DFT results

Task: estimate the HSE06 hybrid DFT result for a defect pair of a Ba atom occupying a Hf lattice site and a Ta atom occupying a Hf lattice site (Ba_Hf–Ta_Hf) in monoclinic HfO2.
Answer: metastable (0/1-) CTL above the VBM 1.32 eV and metastable (0/1-) CTL below the CBM 4.37 eV